| Crystal | Symmetry | Case | Functional | Result |
|---|---|---|---|---|
| ordered Sn₀.₂₅Si₀.₇₅O₂ | C2/m | biaxially strained by +1% in the (100) plane, cell otherwise fixed | HSE06@PBE | calculated band gap 5.2 eV |
| CdNSbSi | P3m1 | external pressure of 0.5 GPa | r2SCAN | lattice constant a 3.872 Å; lattice constant c 6.494 Å; density 5.441 g/cm³; mean distance to the nearest neighbour 2.072 Å; shortest distance from Sb to its first shell of neighbours 2.572 Å; longest distance from Sb to its first shell of neighbours 2.876 Å |
| Cu2Co3Ni3 | R-3m | - | PBE | lattice constant a 3.996 Å; lattice constant c 19.52 Å; density 8.858 g/cm³; mean distance to the nearest neighbour 2.434 Å; shortest distance from Ni to its first shell of neighbours 2.427 Å; longest distance from Ni to its first shell of neighbours 2.450 Å |
| C₂N₃Nb₄Zr | R3m | - | PET-MAD-S 1.6 (machine-learned potential) | formation energy -1.1 eV/atom |
| C₂TaTi | P4/mmm | uniaxial strain ∥ [100]: +2.4% | PBEsol | density of states within about 0.2 eV of the Fermi level 0.299 states/eV per atom; mean Fermi velocity 6.914 10⁵ m/s; energy relative to the unstrained cell 8.867 meV/atom; uniaxial stress, positive in tension 11.53 GPa |
| AlLi₂Pd | F-43m | - | AM05 | density of states within about 0.2 eV of the Fermi level 0.366 states/eV per atom; mean Fermi velocity 8.470 10⁵ m/s |
| HfTiTa2Nb2C6 | P3m1 | - | PET-OMat-S (machine-learned potential) | volume 11 Å³/atom |
| B₂NP | R3m | biaxially strained by -2.4% in the (0001) plane, cell otherwise fixed | PET-OMAD-S (machine-learned potential) | lowest optical phonon at the zone centre (negative if imaginary) 274.2 cm⁻¹ |
| PdAu4Cu3Sn4 | C2/m | at 1.5 GPa | r2SCAN | density of states within about 0.4 eV of the Fermi level 0.310 states/eV per atom |
| AlGaS₆Sc₂ | R3 | - | TPSS | calculated smallest direct gap 2.026 eV |
| Cd₅Hg₂S₇ | R3m | - | Stillinger-Weber (force field) | shear modulus (Hill average) 36.00 GPa; Young's modulus (Hill average) 90.76 GPa; elastic constant C11 114.4 GPa; elastic constant C12 38.73 GPa; elastic constant C13 35.85 GPa; elastic constant C33 118.7 GPa |
| moissanite-6H (carborundum) | - | at 12 GPa, starting from the P63mc structure (form 2) | PET-OMat-S (machine-learned potential) | enthalpy relative to the P63mc (form 1) structure -2.06 meV/atom |